Task: estimate the DFT-PBEsol result for a (110)-oriented surface of PdCoTi2 (P4/mmm, #123) (9.9 Å slab).
Answer: theoretical band gap 0.0 eV

Q: What does PET-MAD-S 1.6 (machine-learned potential) give for Hf3N4 (C2/m)?
A: The formation energy is -1.9 eV/atom.